When BaTiO3 (phase not stated) is measured, the electron mass is 10 m_e (smallest effective mass, slightly oxygen-deficient).
Task: estimate the AM05 result for cubic BaTiO$_{3}$.
Answer: electron effective mass m* 0.56 mₑ